Within rVV10, As incorporated on the Te sublattice (As$_{\mathrm{Te}}$) (site 6 of 7) in ordered WSe$_{0.25}$Te$_{1.75}$ (Cm) (substitution level 1/14) (remark: doubtful) is found to have a net spin moment of the cell of 0.161 μB and a largest spin moment on one atom of 0.023 μB.
Cl substituting for S (site 3 of 3) in Hf3Zr2S3Se7 (P3m1) (1 in 9) was studied in r2SCAN+rVV10 (remark: doubtful), where its net spin moment of the cell equals 0.466 μB and its largest spin moment on one atom equals 0.064 μB.
Within PBE, neutral Ni on the Mn site (Ni$_{\mathrm{Mn}}$) (site 2 of 2) in NiMn$_{3}$F$_{8}$ (P2/m) (24-site supercell) is found to have a net spin moment of the cell of 9 μB and a largest spin moment on one atom of 4.863 μB.
Sb substituting for Ti in tetragonal PbTiO3 (P4mm) (under +2% of biaxial strain in the (001) plane, 1 in 8) was studied in PBEsol (remark: doubtful), where its net spin moment of the cell equals 0.110 μB and its largest spin moment on one atom equals 0.022 μB.